First-principles data

We ran r²SCAN+U on Mn3Cr4CmO12 (Im-3) (at 600 K) and found that its 50% thermal conductivity accumulation frequency is 61 1/cm and its 90% thermal conductivity accumulation frequency is 336 1/cm.
We ran DFT (r2SCAN) on O12 Sb5 Y3 (I-43m) (at 300 K) and found that its 90% thermal conductivity accumulation frequency is 139 1/cm.
When francium strontium vanadium oxide (Fr2SrV4O12) (P4/mmm) (at 300 K) is calculated with r²SCAN+U, the 50% thermal conductivity accumulation frequency is 94 1/cm and the 90% thermal conductivity accumulation frequency is 826 1/cm.
We ran DFT (r2SCAN) on H6 La1 O6 P3 (P-1) (at 300 K) and found that its 90% thermal conductivity accumulation frequency is 102 1/cm.
We ran DFT (r2SCAN) on B1 Be2 F2 K1 O3 (R-3c) (at 300 K) and found that its 50% thermal conductivity accumulation frequency is 267 1/cm.
We ran DFT (r2SCAN) on MgSe2O7 (P-1) (at 300 K) and found that its 50% thermal conductivity accumulation frequency is 49 1/cm and its 90% thermal conductivity accumulation frequency is 228 1/cm.
When Ca1 Co1 O10 Si4 (Ccce) (at 300 K) is calculated with r²SCAN+U, the 50% thermal conductivity accumulation frequency is 121 1/cm and the 90% thermal conductivity accumulation frequency is 503 1/cm.
When anhydrite (CaSO4) (Cmcm) (at 600 K) is calculated with DFT (r2SCAN), the 50% thermal conductivity accumulation frequency is 90 1/cm.
We ran DFT (r2SCAN) on kukharenkoite-(La) (Ba2La(CO3)3F) (at 300 K) and found that its 90% thermal conductivity accumulation frequency is 121 1/cm.
We ran DFT (r2SCAN) on Ca3Sc2Ge3O12 garnet (at 300 K) and found that its 50% thermal conductivity accumulation frequency is 54 1/cm and its 90% thermal conductivity accumulation frequency is 171 1/cm.
When La1 O14 P5 (P21/c) (at 300 K) is calculated with DFT (r2SCAN), the 50% thermal conductivity accumulation frequency is 60 1/cm.
We ran DFT (r2SCAN) on Ag1 O6 P2 (Cmcm) (at 300 K) and found that its 50% thermal conductivity accumulation frequency is 103 1/cm and its 90% thermal conductivity accumulation frequency is 380 1/cm.